First-principles data

thermal ALD of CoAl on Al/Co-terminated CoAl(110) from Co(EtCp)2, then Al(CH3CH(CH2)CH3)3, doses: 10 Pa for 2 s then 100 Pa for 10 s, with 5 s purges by a mean-field microkinetic model on r2SCAN+rVV10//rev-vdW-DF2 (worse than guessing on published processes) (remark: this model missed its lab check; the model has no sink for the precursor's carbon, so any that stays limits growth; the slab's lower magnetic state isn't used; no growth of CoAl, with solid C favoured; that may be false, as this functional puts deposition too far uphill; not yet steady) => net Al gain per ALD cycle at a substrate temperature of 100 °C 0.00 atoms/nm², net Co gain per ALD cycle at a substrate temperature of 100 °C 0.00 atoms/nm²
reactant complex of the gas-phase reaction Hf(CH3O)3Cp + Si(O)(OSiH3)2 → Hf(OSi(OCH3)(OSiH3)2)(CH3O)2Cp, singlet; second reactant: a molecular model of a silanone, which is an Si=O; surface modeled: silica by r2SCAN-D4//ωB97X-D3(BJ) (remark: not checked against measurements) => relative enthalpy at 298 K (vs. separated reactants) -200.8 kJ/mol
GaMe3 adsorbed on bare Ge(100), with buckled dimers (p(2×2)), coverage 0.78 per nm², reacted: split into GaC2H6 (on Ge) and CH3 (on Ge), 1 Ga-C bond opened by HSE06-D3//r2SCAN+rVV10 (remark: the same calculation in r2SCAN+rVV10 missed its lab check; other products may be lower) => reaction energy for chemisorption from the gas, with reaction at the surface (negative = exothermic) -2.23 eV
boron arsenide (F-43m, no. 216), substitutional P solute on the As site at a coherent (111) twin boundary, a rotation twin, charge 0 by r2SCAN (VASP) (remark: not checked against measurements; no larger than its uncertainty) => change in the fault energy per 1% of sites (of the As sites, estimated for a dilute random solution) 0.0 mJ/m²